Simulation summary

[PBEsol] Sc2CoPb (#123): mean atomic volume = 19 Å³/atom
[PBEsol] Ag2HgPbSe4 (#31): formation energy per atom = -0.1 eV atom⁻¹